PET-OMat-S (machine-learned potential) run on CN2V3 (Immm, orthorhombic) (remark: without LO-TO splitting) finished: highest phonon wavenumber at q = 0 (without LO–TO splitting) = 699 cm⁻¹